DFT-r2SCAN gives a neutral Ru vacancy in Ru2RhAl3 (P-3m1) (36-atom cell, from the pure elements) a ΔE_f of 1.5 eV.
DFT-PBEsol predicts that a neutral rhodium vacancy (V(Rh)) in Ga6RhSr (P4/mmm, tetragonal) (vs. pure elements, 32 atoms/cell) has a ΔE_f of 2.2 eV.
DFT-r2SCAN predicts that a neutral silicon vacancy (V(Si)) (next to 6 Hf and 3 Ti) in TiHfSi (P31m, trigonal) (vs. pure elements, 27 atoms/cell) has a ΔE_f of 4.2 eV.
PET-MAD-S 1.6 (machine-learned potential) gives a neutral tellurium-on-sulfur antisite (Te(S)) (site 2 of 3) in Cd2Pb2S3Te (Pm, monoclinic) (vs. pure elements, 32 atoms/cell) a ΔE_f of 0.6 eV.
MACE-MPA-0 (machine-learned potential) predicts that a neutral chromium vacancy (V(Cr)) (8-fold site) in RhCr8 (I4/mmm, tetragonal) (Rh-rich limit, 27-atom supercell) has a ΔE_f of 2.1 eV.
PET-OMAD-S (machine-learned potential) predicts that a neutral Zr vacancy in Hf3ZrN4 (R3m) (32-atom cell, from the pure elements) has a ΔE_f of 3.6 eV.
DFT (LDA) gives a neutral Ge vacancy (next to 1 Si and 3 Sn) in Si2GeSn (P3m1) (36-atom cell, from the pure elements) (remark: doubtful: it includes the strain energy of another functional's geometry) a ΔE_f of 1.4 eV.
DFT-PBEsol predicts that a neutral iridium-on-cobalt antisite (Ir(Co)) in CoIrW2 (P4/mmm, tetragonal) (vs. pure elements, 32 atoms/cell) has a ΔE_f of -0.5 eV.
SevenNet-0 (machine-learned potential) gives a neutral tellurium vacancy (V(Te)) in CuLaOTe (P4/nmm, tetragonal) (vs. pure elements, 32 atoms/cell) a ΔE_f of 2.3 eV.
DFT-PBEsol gives a neutral Ga vacancy in La6Ga2NO (Fm-3m) (30-atom cell, from the pure elements) a ΔE_f of 3.1 eV.
DFT-HSE06 predicts that a neutral selenium-on-tellurium antisite (Se(Te)) (site 4 of 5) in Zn6SeTe5 (Cm, monoclinic) (vs. pure elements, 36 atoms/cell) (remark: doubtful: it includes the strain energy of another functional's geometry) has a ΔE_f of -0.4 eV.
DFT-PBEsol gives a neutral barium-on-silicon antisite (Ba(Si)) in trigonal BaSi2 (Si-rich limit, 54-atom supercell) a ΔE_f of 4.1 eV.
DFT-r2SCAN predicts that a neutral germanium-on-zinc antisite (Ge(Zn)) (site 1 of 2) in Zn3GeSb4 (I-42m, tetragonal) (vs. pure elements, 32 atoms/cell) has a ΔE_f of -0.4 eV.
BEEF-vdW predicts that a neutral Ta vacancy in TaCuGe (Pnma) (24-atom cell, from the pure elements) (remark: doubtful: it includes the strain energy of another functional's geometry) has a ΔE_f of 1.3 eV.
DFT-HSE06 gives a neutral Al-on-Cu antisite in Ru2PtCuAl2 (Cmmm) (24-atom cell, from the pure elements) (remark: doubtful: it includes the strain energy of another functional's geometry) a ΔE_f of -3.1 eV.
DFT-r2SCAN predicts that a neutral indium vacancy (V(In)) in Al3InP3As (C2, monoclinic) (vs. pure elements, 48 atoms/cell) has a ΔE_f of 3.5 eV.
DFT-PBEsol gives a neutral Sn-on-Cu antisite (site 3 of 3) in NiAu4Cu3Sn4 (Pmmm) (24-atom cell, from the pure elements) (remark: doubtful) a ΔE_f of 1.1 eV.
SCAN gives a neutral cadmium vacancy (V(Cd)) (next to 3 S and 1 Se) in Cd3Mg3S5Se (Pm, monoclinic) (vs. pure elements, 24 atoms/cell) (remark: doubtful: it includes the strain energy of another functional's geometry) a ΔE_f of 4.2 eV.
DFT-PBEsol predicts that a neutral indium-on-gold antisite (In(Au)) in Sn4In2CuAu (P3m1, trigonal) (vs. pure elements, 32 atoms/cell) (remark: doubtful: the cell, or its vacuum, may be too small for this result) has a ΔE_f of 0.7 eV.
GAM gives a neutral zirconium vacancy (V(Zr)) (site 1 of 2) in Zr3Hf4N8 (C2/m, monoclinic) (vs. pure elements, 30 atoms/cell) (remark: doubtful: it includes the strain energy of another functional's geometry) a ΔE_f of 2.7 eV.
DFT-PBEsol gives a neutral iridium-on-indium antisite (Ir(In)) in InIrO4 (I41md, tetragonal) (vs. pure elements, 24 atoms/cell) a ΔE_f of 1.1 eV.
DFT-HSE06 predicts that a neutral nickel-on-silicon antisite (Ni(Si)) in Ni9CeSi2 (I41/amd, tetragonal) (vs. pure elements, 24 atoms/cell) (remark: doubtful: it includes the strain energy of another functional's geometry) has a ΔE_f of 2.9 eV.
DFT-r2SCAN gives a neutral platinum vacancy (V(Pt)) in Zn9Pt2Sc3 (C2/m, monoclinic) (vs. pure elements, 28 atoms/cell) a ΔE_f of 2.9 eV.
rev-vdW-DF2 gives a neutral carbon vacancy (V(C)) in TaHfC2 (R-3m, rhombohedral) (vs. pure elements, 28 atoms/cell) (remark: doubtful: it includes the strain energy of another functional's geometry) a ΔE_f of 1.2 eV.